Computed values

Formula, Symmetry, Case, Method, Remark, Defect formation energy [eV]
SnIrRuTi, I-4m2, "neutral Ru on the Ti site, pure-element reservoirs, 32-atom supercell", optB88-vdW, doubtful: it includes the strain energy of another functional's geometry, 2.65
Co4Cu7Al, Cm, "neutral Co vacancy (next to 1 Al, 4 Co and 7 Cu), 36-atom cell, from the pure elements", DFT-PBEsol, -, 1.21
InPt6Nb, P4/mmm, "neutral vacancy on the In sublattice, pure-element reservoirs, 32-atom supercell", hybrid DFT (HSE06), doubtful: it includes the strain energy of another functional's geometry, 2.93
Engel's salt (KMgH9C2O10), -, "neutral interstitial H, pure-element reservoirs, 46-atom supercell", DFT-PBEsol, -, 2.53
Sn3GeSi12, Cm, "neutral Sn vacancy (next to 3 Si and 1 Sn), 32-atom cell, from the pure elements", PET-OMat-S (machine-learned potential), -, 0.34
GaIn3Te3S, Cm, "neutral vacancy on the S sublattice, pure-element reservoirs, 32-atom supercell", PET-OMat-S (machine-learned potential), -, 1.70
Fe13Ga9, C2/m, "neutral Fe vacancy (site 5 of 6), 44-atom cell, Fe-rich", BEEF-vdW, doubtful: it includes the strain energy of another functional's geometry, 0.51
Al8PAs5Sb2, Pm, "neutral Sb on the As site (site 4 of 5), pure-element reservoirs, 48-atom supercell", DFT-PBEsol, -, 0.74
Ga3P2As, Pmn2_1, "neutral vacancy on the Ga sublattice (next to 1 As and 3 P), pure-element reservoirs, 24-atom supercell", hybrid DFT (HSE06), doubtful: it includes the strain energy of another functional's geometry, 5.00
Al2Ga5As5Sb2, Cm, "neutral vacancy on the As sublattice (site 4 of 5), pure-element reservoirs, 42-atom supercell", DFT-PBEsol, doubtful, 2.94
MoRu4Co3, Cmm2, "neutral Mo-on-Co antisite (site 2 of 2), 32-atom cell, from the pure elements", SevenNet-l3i5 (machine-learned potential), -, -0.07
Ga6Fe6Hf, Immm, "neutral vacancy on the Ga sublattice (site 3 of 3), pure-element reservoirs, 26-atom supercell", DFT (r2SCAN), -, 2.63